DFT results

As₂BaCrO₈ [#12]
functional: r2SCAN+U
maximum phonon frequency: 911 1/cm
average phonon frequency: 394 1/cm
ΘD from the first moment of the phonon DOS: 756 K
maximum phonon gap: 127 1/cm
phonon zero-point energy EZP: 73.2 meV atom⁻¹
constant-volume specific heat capacity at 298 K: 0.466 kJ/(kg K)

zircon-type O₄SiZr
functional: r²SCAN
peak center of the strongest Raman line: 1011 1/cm
area percentage of the strongest Raman peak: 33
differential Raman cross section per unit volume of the strongest line: 100 ×10⁻⁹ per cm per sr
Raman scattering efficiency integrated over the whole spectrum: 310 ×10⁻⁹ per cm per sr
average electronic dielectric constant: 3.87
experiment: electronic permittivity 3.84 (zircon, at optical frequencies, approximate)

Cl₃Y₂ [#12], temp. 600 K
functional: r2SCAN+rVV10
median vg (heat carriers, lowest-κ direction): 1.5 km/s
κ-weighted median phonon lifetime for transport along the least conductive direction: 7.1 ps

Ge₃O₉RbTa [#188]
functional: r²SCAN
lattice vibrational free energy at 50 K: 71 meV atom⁻¹
lattice vibrational free energy at 100 K: 69 meV atom⁻¹
lattice vibrational free energy at 200 K: 57 meV atom⁻¹
lattice vibrational free energy at 298 K: 38 meV atom⁻¹
lattice vibrational free energy at 600 K: -55 meV atom⁻¹
lattice vibrational free energy at 1000 K: -233 meV atom⁻¹

C₃OTi₄ [#65]
functional: r²SCAN
superconducting pairing gap: 0.069 meV
London penetration depth λL: 47 nm
ξ: 1200 nm
electronic specific heat coefficient γ including electron-phonon enhancement: 7.7 mJ/(K² mol of formula units)
spin-summed density of states at the Fermi energy: 0.30 per eV per atom
plasma frequency ωp: 4.9 eV

2H-CuO₂Sc
functional: r²SCAN
high-frequency relative permittivity: 5.50
phonon contribution to the static permittivity: 6.99
n: 2.35
optical birefringence: 0.189
below-gap reflectance: 0.162
optical polarizability: 7.28 Å³ per formula unit

GaPSSi [#156]
functional: r2SCAN+rVV10 and r2SCAN
electron–LO-phonon coupling constant αe: 0.285
binding energy of the electron polaron: 13 meV
effective mass of the electron polaron: 0.50 mₑ
dimensionless Fröhlich hole–phonon coupling constant: 0.366
polaron binding energy Ep (holes): 17 meV
polaron-renormalised hole mass: 0.52 mₑ

Heusler Ag₂InSc
functional: r²SCAN
energy below which phonons contribute half of the electrical resistivity at 77 K: 6.8 meV